Calculated properties

Q: What does r2SCAN meta-GGA give for monoclinic Mg2CdZn3O6 (space group Cm, No. 8) (-1.5% uniaxial strain parallel to [001])?
A: The mean electron mass is 0.25 electron masses.

Q: What does DFT (PBE) give for Pt3Au5 (space group P4mm)?
A: The energy of formation is 0.03 eV per atom.

Q: What does DFT-LDA give for tetragonal Pd2Au3 (space group P4/mmm, No. 123) (remark: doubtful)?
A: The density of states within about 0.2 eV of the Fermi level is 0.464 states/eV per atom.

Task: estimate the DFT-LDA result for HfVSi2 (space group Pmn21) (remark: doubtful: differences from other cells or methods may come from unequal k-meshes, smearings or other settings; without LO-TO splitting).
Answer: top optical phonon 462 cm⁻¹